Crystal; Space group; Case; Method; Vacuum work function [eV]
Ba2FeWO6(1 1 1) surface; #225; -; r2SCAN; 2.53
ZrNiSi(2 1 0) surface; #62; no spin; r2SCAN; 4.25
Heusler Co2MnSb(1 1 0) surface; -; -; r2SCAN; 4.36
LaAl3 (lanthanum trialuminide); #63; (1 1 0) face; r2SCAN; 3.01
Ta2NbW4Re2; I4/mmm; (110) surface; r2SCAN; 4.78
Nb3Pd2Se2S4(0001) surface; #160; -; r2SCAN; 5.47
La3Th2Ge3(10-11) surface; #193; -; r2SCAN; 2.90
Mn2CoSn(0 1 0) surface; #44; -; r2SCAN; 4.40
β-NdIr2Si2(1 0 3) surface; -; -; r2SCAN; 4.17
Pd3Cu2Au4Sn(0 1 0) surface; #65; -; r²SCAN+rVV10; 5.00
WFeAl2Si2(0 0 1) surface; #51; no spin; r2SCAN; 3.22
Pd5B2(3 1 1) surface; #15; -; r2SCAN; 4.82
TaWC2(10-11) surface; #194; -; r2SCAN; 4.30
NiCu2Zn2; I4/mmm; (105) surface, no spin; r2SCAN; 4.81
CaNd2Os3Si9(1 0 0) surface; #107; -; r2SCAN; 4.15
HfZnGaAl(1 1 1) surface; #47; -; r2SCAN; 4.52
CoSn-type RhPb(20-21) surface; -; -; r²SCAN+rVV10; 4.36
LuReC2(10-12) surface; #194; -; r2SCAN; 4.28
Ni3Ga2Al2; I4/mmm; (107) surface, no spin; r2SCAN; 4.63
FeCoB(2 1 1) surface; #127; -; r2SCAN; 4.91
KAu2(10-11) surface; #191; -; r²SCAN+rVV10; 2.69
FePt (iron platinum); #141; (2 1 3) face; r2SCAN; 4.69
Hf2In(10-11) surface; #194; -; r2SCAN; 4.01
LaSn(0 0 1) surface; #63; -; r2SCAN; 3.09
Zr21Si6C6N22(0001) surface; #164; -; PBEsol; 5.54
HfSiSe (hafnium silicon selenide); #129; (0 0 1) face; r2SCAN; 4.75
Ti3O(2 1 1) surface; #51; -; r2SCAN; 3.79
Mg4TiTaN6(1 0 -1) surface; #5; -; r2SCAN; 4.86
FeCoNiGa(1 1 0) surface; #216; -; r2SCAN; 4.89
TaCo3(0001) surface; #194; -; r2SCAN; 4.79
YCo2B2(1 1 6) surface; #139; no spin; r2SCAN; 3.68
V2W(1 1 1) surface; #69; -; r2SCAN; 4.26